DFT results

Calculations on the aqueous oxidation of the Si-H bond of SiH(SiH3)F-H (a cluster model of silicon) by H2O2 (3 further explicit waters, etchant at 1 mol/L, multistep oxidation) with LC-ωPBE-D3(BJ)/SMD//B3LYP-D4 (remark: this method missed its lab check; the change with temperature is unreliable) yield a log10 of the Eyring rate per bond in s⁻¹ (80 °C, 1 mol/L of etchant) of -8.1.